Relaxed structures from a DFT study of H2 adsorbed on Rh(111) precovered with 11.9 F per nm²

They can include metastable forms and reference structures, such as a clean host or a free molecule. Learned potentials proposed many of the starting structures, and made any amorphous part.

A slab (F12H2Rh64), relaxed in rev-vdW-DF2 with the first 32 atoms held:
78
Lattice="10.7803 0 0 -5.3901 9.336 0 0 0 22.5" pbc="T T F"
Rh 0 1.556 6
Rh 2.695 1.556 6
Rh 5.39 1.556 6
Rh 8.085 1.556 6
Rh -1.347 3.89 6
Rh 1.347 3.89 6
Rh 4.043 3.89 6
Rh 6.738 3.89 6
Rh -2.695 6.224 6
Rh 0 6.224 6
Rh 2.695 6.224 6
Rh 5.39 6.224 6
Rh -4.043 8.558 6
Rh -1.348 8.558 6
Rh 1.348 8.558 6
Rh 4.043 8.558 6
Rh 1.347 0.778 8.2
Rh 4.043 0.778 8.2
Rh 6.738 0.778 8.2
Rh 9.433 0.778 8.2
Rh 0 3.112 8.2
Rh 2.695 3.112 8.2
Rh 5.39 3.112 8.2
Rh 8.085 3.112 8.2
Rh -1.347 5.446 8.2
Rh 1.347 5.446 8.2
Rh 4.043 5.446 8.2
Rh 6.738 5.446 8.2
Rh -2.695 7.78 8.2
Rh 0 7.78 8.2
Rh 2.695 7.78 8.2
Rh 5.39 7.78 8.2
Rh 8.084 0 10.341
Rh 1.349 2.337 10.415
Rh 4.053 2.324 10.399
Rh 6.737 2.329 10.416
Rh 9.427 2.33 10.406
Rh -0.017 4.695 10.376
Rh 2.711 4.691 10.375
Rh 5.401 4.673 10.404
Rh 8.069 4.662 10.385
Rh -1.364 7.01 10.384
Rh 1.346 7.018 10.368
Rh 4.032 7.007 10.425
Rh 6.715 7 10.385
Rh -2.687 9.32 10.402
Rh 0.009 9.327 10.364
Rh 5.377 9.325 10.403
Rh 5.375 1.59 12.528
Rh 8.098 1.594 12.531
Rh -1.347 3.907 12.528
Rh 1.336 3.919 12.494
Rh 4.052 3.884 12.526
Rh -0.046 6.224 12.507
Rh -4.04 8.542 12.527
Rh 4.071 8.544 12.541
Rh 1.346 8.557 12.505
Rh 0.046 1.615 12.566
Rh 2.659 1.587 12.557
Rh 6.744 3.897 12.553
Rh -2.715 6.214 12.599
Rh 2.709 6.169 12.556
Rh 5.392 6.22 12.552
Rh -1.363 8.499 12.553
F 3.983 0.803 14.061
F 9.508 0.829 14.066
F 6.721 0.857 14.066
F 1.587 5.186 14.128
F 2.735 7.741 14.07
F 1.358 1.99 14.185
F -0.379 7.446 14.179
H -2.543 5.831 14.342
H -2.984 6.546 14.341
F 3.938 3.721 14.411
F 6.769 3.77 14.445
F -1.192 3.931 14.434
F 5.268 6.283 14.444
F -3.962 8.584 14.433

A slab (F12H2Rh64), relaxed in rev-vdW-DF2 with the first 32 atoms held:
78
Lattice="10.7803 0 0 -5.3901 9.336 0 0 0 22.5" pbc="T T F"
Rh 0 1.556 6
Rh 2.695 1.556 6
Rh 5.39 1.556 6
Rh 8.085 1.556 6
Rh -1.347 3.89 6
Rh 1.347 3.89 6
Rh 4.043 3.89 6
Rh 6.738 3.89 6
Rh -2.695 6.224 6
Rh 0 6.224 6
Rh 2.695 6.224 6
Rh 5.39 6.224 6
Rh -4.043 8.558 6
Rh -1.348 8.558 6
Rh 1.348 8.558 6
Rh 4.043 8.558 6
Rh 1.347 0.778 8.2
Rh 4.043 0.778 8.2
Rh 6.738 0.778 8.2
Rh 9.433 0.778 8.2
Rh 0 3.112 8.2
Rh 2.695 3.112 8.2
Rh 5.39 3.112 8.2
Rh 8.085 3.112 8.2
Rh -1.347 5.446 8.2
Rh 1.347 5.446 8.2
Rh 4.043 5.446 8.2
Rh 6.738 5.446 8.2
Rh -2.695 7.78 8.2
Rh 0 7.78 8.2
Rh 2.695 7.78 8.2
Rh 5.39 7.78 8.2
Rh 8.081 0.006 10.341
Rh 1.352 2.335 10.415
Rh 4.067 2.341 10.377
Rh 6.734 2.331 10.421
Rh 9.416 2.334 10.404
Rh -0.01 4.688 10.399
Rh 2.69 4.687 10.399
Rh 5.398 4.679 10.403
Rh 8.077 4.662 10.39
Rh -1.346 6.997 10.383
Rh 1.342 7.021 10.366
Rh 4.034 7.009 10.415
Rh 6.725 6.997 10.388
Rh -2.682 9.31 10.381
Rh 0.011 9.334 10.362
Rh 5.38 9.334 10.403
Rh 2.711 1.535 12.493
Rh 8.085 1.596 12.543
Rh -1.359 3.903 12.529
Rh 4.039 3.901 12.529
Rh -0.059 6.239 12.543
Rh 2.711 6.203 12.528
Rh 5.389 6.227 12.547
Rh -4.036 8.547 12.53
Rh -1.377 8.518 12.518
Rh 1.338 8.566 12.503
Rh 4.074 8.552 12.532
Rh 0.069 1.563 12.559
Rh 5.353 1.6 12.551
Rh 1.357 3.845 12.555
Rh 6.734 3.897 12.555
Rh -2.73 6.208 12.604
F 6.719 0.846 14.071
F 9.499 0.843 14.064
F 3.937 1.047 14.115
F 1.345 5.377 14.056
F 2.76 7.731 14.069
F 1.073 2.502 14.176
F -0.454 7.592 14.186
H -3.162 6.049 14.339
H -2.401 6.4 14.349
F -1.27 3.933 14.427
F 3.837 3.864 14.414
F 5.306 6.317 14.445
F -3.974 8.727 14.429
F 6.725 3.784 14.451

A slab (F12H2Rh64), relaxed in rev-vdW-DF2 with the first 32 atoms held:
78
Lattice="10.7803 0 0 -5.3901 9.336 0 0 0 22.5" pbc="T T F"
Rh 0 1.556 6
Rh 2.695 1.556 6
Rh 5.39 1.556 6
Rh 8.085 1.556 6
Rh -1.347 3.89 6
Rh 1.347 3.89 6
Rh 4.043 3.89 6
Rh 6.738 3.89 6
Rh -2.695 6.224 6
Rh 0 6.224 6
Rh 2.695 6.224 6
Rh 5.39 6.224 6
Rh -4.043 8.558 6
Rh -1.348 8.558 6
Rh 1.348 8.558 6
Rh 4.043 8.558 6
Rh 1.347 0.778 8.2
Rh 4.043 0.778 8.2
Rh 6.738 0.778 8.2
Rh 9.433 0.778 8.2
Rh 0 3.112 8.2
Rh 2.695 3.112 8.2
Rh 5.39 3.112 8.2
Rh 8.085 3.112 8.2
Rh -1.347 5.446 8.2
Rh 1.347 5.446 8.2
Rh 4.043 5.446 8.2
Rh 6.738 5.446 8.2
Rh -2.695 7.78 8.2
Rh 0 7.78 8.2
Rh 2.695 7.78 8.2
Rh 5.39 7.78 8.2
Rh 8.083 0.001 10.34
Rh 4.039 2.336 10.339
Rh 2.698 0.002 10.414
Rh 5.386 0.018 10.356
Rh 10.767 0.002 10.421
Rh 1.334 2.326 10.433
Rh 6.721 2.328 10.358
Rh 9.41 2.324 10.369
Rh -0.017 4.679 10.425
Rh 2.696 4.684 10.433
Rh 5.39 4.666 10.413
Rh 8.075 4.659 10.395
Rh -1.343 7.019 10.391
Rh 1.346 7.027 10.371
Rh 4.035 7.014 10.421
Rh 6.723 7.014 10.377
Rh 2.682 1.521 12.544
Rh 8.068 1.54 12.486
Rh 5.381 1.56 12.479
Rh -1.39 3.915 12.541
Rh 1.331 3.902 12.493
Rh 4.066 3.919 12.544
Rh 6.77 3.921 12.541
Rh 5.411 6.221 12.542
Rh -0.043 6.251 12.538
Rh -4.032 8.542 12.542
Rh -1.361 8.511 12.543
Rh 1.351 8.581 12.485
Rh 0.007 1.518 12.563
Rh -2.712 6.229 12.586
Rh 2.734 6.239 12.567
Rh 4.079 8.535 12.584
F 6.943 0.639 14.098
F 3.925 0.704 14.085
F -0.005 3.079 14.079
F 2.719 3.096 14.065
F 5.393 3.245 14.086
F 1.38 5.47 14.079
F 9.806 0.588 14.156
F 8.119 3.614 14.192
F -0.429 7.487 14.201
F 3.088 7.529 14.168
H -2.38 6.182 14.346
H -3.199 6.35 14.323
F 5.453 6.098 14.457
F -3.932 8.611 14.451

A slab (F12H2Rh64), relaxed in rev-vdW-DF2 with the first 32 atoms held:
78
Lattice="10.7803 0 0 -5.3901 9.336 0 0 0 22.5" pbc="T T F"
Rh 0 1.556 6
Rh 2.695 1.556 6
Rh 5.39 1.556 6
Rh 8.085 1.556 6
Rh -1.347 3.89 6
Rh 1.347 3.89 6
Rh 4.043 3.89 6
Rh 6.738 3.89 6
Rh -2.695 6.224 6
Rh 0 6.224 6
Rh 2.695 6.224 6
Rh 5.39 6.224 6
Rh -4.043 8.558 6
Rh -1.348 8.558 6
Rh 1.348 8.558 6
Rh 4.043 8.558 6
Rh 1.347 0.778 8.2
Rh 4.043 0.778 8.2
Rh 6.738 0.778 8.2
Rh 9.433 0.778 8.2
Rh 0 3.112 8.2
Rh 2.695 3.112 8.2
Rh 5.39 3.112 8.2
Rh 8.085 3.112 8.2
Rh -1.347 5.446 8.2
Rh 1.347 5.446 8.2
Rh 4.043 5.446 8.2
Rh 6.738 5.446 8.2
Rh -2.695 7.78 8.2
Rh 0 7.78 8.2
Rh 2.695 7.78 8.2
Rh 5.39 7.78 8.2
Rh 6.739 2.337 10.343
Rh 2.686 0.007 10.361
Rh 5.393 0.01 10.365
Rh 8.068 0.003 10.424
Rh 1.358 2.326 10.37
Rh 4.057 2.324 10.37
Rh 9.427 2.315 10.412
Rh -2.692 4.667 10.421
Rh 0.004 4.67 10.418
Rh 2.701 4.656 10.41
Rh 5.397 4.669 10.419
Rh -1.36 7.024 10.38
Rh 1.368 7.02 10.376
Rh 4.05 7 10.404
Rh 6.729 7.014 10.413
Rh 5.366 9.325 10.357
Rh -0.006 1.518 12.518
Rh 2.701 1.522 12.508
Rh 8.115 1.544 12.542
Rh 5.392 1.551 12.507
Rh 4.041 3.929 12.533
Rh 6.752 3.935 12.537
Rh 2.709 6.215 12.532
Rh -2.694 6.26 12.543
Rh -0.012 6.251 12.505
Rh -4.082 8.567 12.546
Rh -1.394 8.56 12.504
Rh 4.029 8.555 12.547
Rh -1.298 3.948 12.563
Rh 1.317 3.92 12.562
Rh 5.405 6.245 12.563
Rh 1.352 8.489 12.57
F 0.909 0.594 14.147
F 6.745 0.749 14.063
F 2.659 3.144 14.062
F 8.156 3.134 14.072
F 5.39 3.259 14.079
F 3.756 0.396 14.16
F 0.013 3.954 14.214
F 0.316 7.427 14.157
F 2.641 6.038 14.417
F -2.525 6.248 14.438
F 3.887 8.692 14.434
F 5.438 6.198 14.451
H -3.565 7.854 16.263
H -3.679 8.585 16.395

A slab (F12H2Rh64), relaxed in rev-vdW-DF2 with the first 32 atoms held:
78
Lattice="10.7803 0 0 -5.3901 9.336 0 0 0 22.5" pbc="T T F"
Rh 0 1.556 6
Rh 2.695 1.556 6
Rh 5.39 1.556 6
Rh 8.085 1.556 6
Rh -1.347 3.89 6
Rh 1.347 3.89 6
Rh 4.043 3.89 6
Rh 6.738 3.89 6
Rh -2.695 6.224 6
Rh 0 6.224 6
Rh 2.695 6.224 6
Rh 5.39 6.224 6
Rh -4.043 8.558 6
Rh -1.348 8.558 6
Rh 1.348 8.558 6
Rh 4.043 8.558 6
Rh 1.347 0.778 8.2
Rh 4.043 0.778 8.2
Rh 6.738 0.778 8.2
Rh 9.433 0.778 8.2
Rh 0 3.112 8.2
Rh 2.695 3.112 8.2
Rh 5.39 3.112 8.2
Rh 8.085 3.112 8.2
Rh -1.347 5.446 8.2
Rh 1.347 5.446 8.2
Rh 4.043 5.446 8.2
Rh 6.738 5.446 8.2
Rh -2.695 7.78 8.2
Rh 0 7.78 8.2
Rh 2.695 7.78 8.2
Rh 5.39 7.78 8.2
Rh 5.393 0.003 10.36
Rh 8.076 0.01 10.372
Rh 1.344 2.327 10.417
Rh 4.04 2.321 10.369
Rh 6.714 2.337 10.358
Rh 9.407 2.352 10.388
Rh -0.011 4.672 10.415
Rh 2.713 4.689 10.412
Rh 5.4 4.683 10.382
Rh 8.06 4.675 10.373
Rh -1.355 7.025 10.385
Rh 1.332 7.006 10.399
Rh 4.025 7.018 10.431
Rh 6.732 7.008 10.386
Rh -2.689 9.334 10.407
Rh 5.379 9.316 10.383
Rh -0.016 1.559 12.507
Rh 5.379 1.573 12.498
Rh 8.079 1.571 12.479
Rh 1.363 3.84 12.548
Rh 4.069 3.887 12.506
Rh 6.711 3.945 12.546
Rh -2.709 6.229 12.549
Rh 0.01 6.18 12.539
Rh -4.024 8.536 12.535
Rh 1.353 8.561 12.496
Rh 2.633 1.564 12.577
Rh -1.339 3.893 12.556
Rh 2.738 6.172 12.582
Rh 5.407 6.231 12.551
Rh -1.382 8.522 12.551
Rh 4.11 8.576 12.572
F 3.936 0.735 14.071
F 6.787 0.798 14.058
F 8.026 3.269 14.1
F -0.134 7.678 14.091
F 2.868 7.709 14.086
F 9.865 0.719 14.16
F 1.755 2.438 14.228
F 5.095 3.424 14.181
F -0.696 5.012 14.191
F 2.066 5.115 14.194
F -3.917 8.609 14.433
F 5.33 6.223 14.452
H -3.158 6.386 15.243
H -2.491 6.019 15.272

A slab (F12H2Rh64), relaxed in rev-vdW-DF2 with the first 32 atoms held:
78
Lattice="10.7803 0 0 -5.3901 9.336 0 0 0 22.5" pbc="T T F"
Rh 0 1.556 6
Rh 2.695 1.556 6
Rh 5.39 1.556 6
Rh 8.085 1.556 6
Rh -1.347 3.89 6
Rh 1.347 3.89 6
Rh 4.043 3.89 6
Rh 6.738 3.89 6
Rh -2.695 6.224 6
Rh 0 6.224 6
Rh 2.695 6.224 6
Rh 5.39 6.224 6
Rh -4.043 8.558 6
Rh -1.348 8.558 6
Rh 1.348 8.558 6
Rh 4.043 8.558 6
Rh 1.347 0.778 8.2
Rh 4.043 0.778 8.2
Rh 6.738 0.778 8.2
Rh 9.433 0.778 8.2
Rh 0 3.112 8.2
Rh 2.695 3.112 8.2
Rh 5.39 3.112 8.2
Rh 8.085 3.112 8.2
Rh -1.347 5.446 8.2
Rh 1.347 5.446 8.2
Rh 4.043 5.446 8.2
Rh 6.738 5.446 8.2
Rh -2.695 7.78 8.2
Rh 0 7.78 8.2
Rh 2.695 7.78 8.2
Rh 5.39 7.78 8.2
Rh -1.346 2.332 10.346
Rh 2.698 0 10.421
Rh 8.083 0.003 10.429
Rh 1.339 2.347 10.37
Rh 4.042 2.333 10.36
Rh 6.733 2.353 10.376
Rh -2.694 4.678 10.356
Rh 0.001 4.67 10.429
Rh 2.684 4.669 10.378
Rh 5.384 4.681 10.383
Rh -4.033 7.008 10.382
Rh -1.326 7 10.392
Rh 1.348 7.005 10.389
Rh 4.056 6.996 10.398
Rh 0.006 9.325 10.406
Rh 5.397 9.315 10.398
Rh -0.014 1.543 12.5
Rh 2.692 1.584 12.495
Rh 5.391 1.576 12.526
Rh 8.079 1.595 12.518
Rh -1.371 3.87 12.518
Rh 4.044 3.884 12.544
Rh 6.696 3.904 12.509
Rh -2.663 6.218 12.5
Rh 2.708 6.206 12.511
Rh 1.301 3.866 12.595
Rh -0.003 6.162 12.57
Rh 5.38 6.161 12.562
Rh -4.008 8.591 12.57
Rh -1.381 8.616 12.566
Rh 1.381 8.612 12.572
Rh 4.011 8.585 12.555
F 0.022 7.793 14.036
F 2.292 2.761 14.137
F 8.326 2.974 14.115
F 5.391 7.809 14.051
F 0.325 4.859 14.206
F 6.054 4.976 14.179
F -2.691 8.911 14.201
F 2.703 8.975 14.19
F -0.116 1.44 14.397
F 5.427 1.536 14.436
F -2.397 6.183 14.38
F 2.763 6.186 14.412
H 4.424 3.657 15.082
H 3.833 4.132 15.08
